First-principles data

OH-terminated amorphous SiO2 (4.1 OH nm⁻²), reaction O-H* + PCl3 → O-PCl2* + HCl, lateral cell area 1.45 nm², under 10 Pa of gas; transition-state theory on ωB97M-V//r2SCAN+rVV10 (remark: not checked against measurements; one patch of a glass that a learned potential made; the slab has a lower form); −kB d ln k_des/d(1/T) of the gaseous product at 250 °C 0.24 eV; lg(k_des/s⁻¹) for gaseous product desorption, T = 250 °C 12.9